Simulation summary

At the r2SCAN level, tetragonal Rh2CoSn [I4/mmm] shows an interband part of Im ε(ω) at a photon energy of 3 eV of 19 and an interband part of Im ε(ω) at a photon energy of 5 eV of 7.0.

At the r2SCAN level, Ni2AuAl2 [P4/mbm] shows a stiffness matrix element C11 of 249 GPa, a stiffness matrix element C12 of 138 GPa, a stiffness matrix element C13 of 120 GPa, a stiffness matrix element C33 of 248 GPa, a stiffness matrix element C44 of 69.2 GPa and a stiffness matrix element C66 of 58.7 GPa.

At the r2SCAN+U level, trigonal TlMnScF6 [P312] shows a formation energy per atom of -3.29 eV per atom.

According to r2SCAN, hexagonal LaInAl [P-6m2] has an electric field gradient (EFG) Vzz at lanthanum nuclei of 2.26 ×10²¹ V/m², a ηQ(La) of 0.00, a La quadrupolar coupling constant CQ (absolute value) of 11.3 MHz, a maximum lanthanum nuclear quadrupole resonance (NQR) frequency of 2.42 MHz, an electric field gradient (EFG) Vzz at indium nuclei of 2.02 ×10²¹ V/m² and a ηQ(In) of 0.00.

At the r2SCAN+U level, monoclinic AgCo2GaF8 [C2/m] shows a first-order pressure coefficient of the electronic gap of -2.9 meV/GPa, a computed band gap volume deformation potential of 0.30 eV, a computed V(∂Eg^dir/∂V) of 0.02 eV, a slope of ln(magnetic moment) vs. ln(volume) of 0.03 and an incompressibility K of 102 GPa.

According to r2SCAN+rVV10, monoclinic C2H4F7OSb [P2_1/c] has an E above hull of 185 meV per atom, a cohesive energy per atom of 3.97 eV per atom, a density of 3.00 g cm⁻³ and a formation energy E_f calculated with spin–orbit coupling (SOC) of -1.524 eV per atom.

At the r2SCAN+rVV10 level, Ba4IrAuI2 [P2/m] shows a ρ × λ (worst axis) of 59.1 ×10⁻¹⁶ Ω m².

At the r2SCAN+U level, monoclinic Ag3CuF7 [Cc] shows a formation energy per atom of -1.42 eV per atom.

At the r2SCAN+rVV10 level, monoclinic Ca6Bi3P [P2_1/c] shows a computed Eg^dir (with SOC) of 0.76 eV.

At the r2SCAN level, orthorhombic CaCuAg2Al2 [Cmmm] shows a density of states at the Fermi level of 0.32 per eV per atom.

At the r2SCAN+rVV10 level, monoclinic C4H6N10 [P2_1/c] shows an E above hull of 182 meV per atom, a cohesive energy per atom of 4.64 eV per atom and a density of 1.83 g cm⁻³.

According to HSE06, Cs2PbCdF6 [Fm-3m] has a computed minimum vertical gap between the valence and conduction bands of 5.98 eV, a computed E_gap with SO coupling of 4.92 eV and a computed Eg^dir (with SOC) of 5.60 eV.

At the r2SCAN level, juangodoyite Na2Cu(CO3)2 [P2_1/c] shows a formation energy per atom of -1.58 eV per atom.

At the r2SCAN shifted to the HSE06 gap level, monoclinic PbZrO3 (lead zirconate) [P2_1/c] shows a direct absorption edge (α = 1 μm⁻¹) of 4.10 eV, a computed absorption onset relative to the band gap of 0.10 eV, a direct absorption edge (α = 10 μm⁻¹) of 4.27 eV, an absorption coefficient at 589 nm from direct transitions of 0.00 per μm and a η_max of an ideal 0.5 μm thick solar cell (direct transitions only) of 0.0 %.

At the r2SCAN level, trigonal Sr3Sc2IrO9 [P-3m1] shows an electron effective mass mn* (density of states) of 5.3 m_e, a 300 K effective density of conduction-band states NC of 3.1e+20 per cm³, a CB1–CB2 separation within the CBM spin channel of 0.16 eV, a hole effective mass of 3.1 m_e, a valence band DOS mass of 4.6 m_e and a Nv at room temperature of 2.5e+20 per cm³.

At the r2SCAN+U level, tetragonal Cs4K2CuSi2O8 [P4_2/mnm] shows an avg. Bader charge (Cs) of 0.85 e, an avg. Bader charge (K) of 0.84 e, an avg. Bader charge (Cu) of 1.03 e, an avg. Bader charge (Si) of 3.27 e and an avg. Bader charge (O) of -1.58 e.

At the r2SCAN level, tetragonal La2TiPt3Ga4 [P-4m2] shows an interband part of Im ε(ω) at a photon energy of 3 eV of 9.8 and an interband part of Im ε(ω) at a photon energy of 5 eV of 7.6.

According to r2SCAN+U, Ni2GaO2(BO3) ludwigite has a maximum spin moment within an atomic sphere of 1.70 Bohr magnetons, an average spin splitting in the highest 1 eV of occupied states of 0.008 eV, a splitting between spin-up and spin-down bands averaged over the bottom 1 eV of empty states of 0.003 eV and a ΔE (lowest non-altermagnetic order minus lowest altermagnetic order) of 0.8 meV per magnetic atom.

At the r2SCAN level, cubic ScMnRhPt [F-43m] shows a volume magnetization μ0M of 0.90 T and a spin polarisation at the Fermi level of 39 %.

At the r2SCAN+rVV10 level, Y4AuTe2Se [P2/m] shows a stiffness matrix element C44 of 45.1 GPa, a stiffness matrix element C55 of 48.4 GPa, a stiffness matrix element C66 of 37.0 GPa, a stiffness matrix element C15 of -18.6 GPa, a stiffness matrix element C25 of 23.7 GPa and a stiffness matrix element C35 of 0.7 GPa.

According to r2SCAN+U, orthorhombic TlNiGaO4 [Imma] has an E above hull of 103 meV per atom, a density of 7.97 g cm⁻³ and a formation energy E_f calculated with spin–orbit coupling (SOC) of -1.346 eV per atom.

At the r2SCAN level, hexagonal SrCa2Al6 [P6/mmm] shows a ratio of absorption cross-section to particle volume for a small sphere suspended in water at wavelengths of 400 to 700 nm of 19 μm²/μm³ and a ratio of absorption cross-section to particle volume for a small sphere suspended in water at wavelengths of 700 to 1350 nm of 5.1 μm²/μm³.

At the r2SCAN level, Zr9S2 [I41/amd] shows a formation energy per atom of -0.69 eV per atom.

According to r2SCAN, orthorhombic HfTaCo2 [Cmcm] has an unsigned on-site spin magnetic moment (Ta, w/ SOC) of 0.17 Bohr magnetons, an unsigned on-site spin magnetic moment (Co, w/ SOC) of 1.54 Bohr magnetons and a total spin moment M_spin with spin–orbit coupling (SOC) of 2.86 μB per formula unit.